Calculations on CaY5In3 in No. 193 with r²SCAN (remark: the magnetic order is undecided) yield a magnetic moment of 0.20 μB per atom.